DFT results

* In3GaP2Sb2 (R3m), (11-20) surface, 6.5 Å film: PBEsol calculated band gap 0.33 eV
* orthorhombic Nb$_{5}$TiGe$_{2}$ (Amm2): PET-MAD-S 1.6 (machine-learned potential) bulk modulus 154 GPa
* monoclinic NbHf$_{4}$S$_{10}$ (C2/m), freestanding sheet, 2-layer stack: rVV10 cleavage energy 0.42 J/m²
* L12 TaIr3 (Pm-3m), (311) surface, 5.9 Å film: HSE06 work function 4.57 eV
* tetragonal CrMoNb$_{6}$ (I4/mmm): r2SCAN elastic constant C33 281.6 GPa, elastic constant C44 21.47 GPa, Poisson's ratio (Hill average) 0.416, longitudinal speed of sound in a polycrystal 5.220 km/s, transverse speed of sound in a polycrystal 1.979 km/s, elastic Debye temperature 260.8 K
* Cs4MgAsP (R3m): r²SCANh calculated band gap 1.18 eV
* cubic Al$_{12}$V (Im$\bar{3}$), neutral $\mathrm{Al_{i}}$, 52-atom host supercell: LDA density of states within about 0.4 eV of the Fermi level 0.469 states/eV per atom
* monoclinic SnPb$_{2}$MgTe$_{4}$ (P2/m), $\mathrm{Al_{Pb}}$ (site 1 of 2), 1 of 8 replaced: Hartree-Fock (remark: doubtful: a missing or small moment may come from starting with too little spin, or none) net spin moment of the cell 0.000 μB, largest spin moment on one atom 0.000 μB
* Mg2PtPd3 (Cmmm), neutral B interstitial, 36-atom cell, from the pure elements: HSE06 (remark: doubtful: it includes the strain energy of another functional's geometry) defect formation energy 0.59 eV
* tetragonal Al$_{2}$InNi$_{3}$ (P4/mmm): r²SCAN+rVV10 density of states within about 0.2 eV of the Fermi level 0.357 states/eV per atom
* tetragonal GaZnPdRh (P4mm), (110) face, 8.6 Å thick layer: r2SCAN calculated band gap 0.00 eV
* La2Pd2Au3 (C2/m), (001) surface, 13.4 Å film: r2SCAN surface energy 1.15 J/m²
* rhombohedral Au$_{6}$SrSi (R$\bar{3}$m), (10$\bar{1}$0) face, 5.8 Å thick layer: vdW-DF2 (remark: doubtful) density of states within about 0.2 eV of the Fermi level 0.366 states/eV per atom
* tetragonal TiZr$_{2}$HfN$_{4}$ (P4mm), (110) face, 11.2 Å thick layer: MS-PBEl density of states within about 0.2 eV of the Fermi level 0.376 states/eV per atom
* orthorhombic InMg$_{2}$NaSe$_{4}$ (Ama2): PET-OMAD-S (machine-learned potential) volume 28.1 Å³ per atom
* GeSi3 (P-4m2): HSE06 calculated widest gap near the Fermi level 1.014 eV, calculated gap between filled and empty levels 1.014 eV